Computed values

[MACE-MPA-0+D3(BJ) (machine-learned potential)] MgZn₂O₃ [#36], Cmc21 order with 44% unlike pairs: energy relative to the Cmc21 order with 56% unlike pairs = 2.230 meV/atom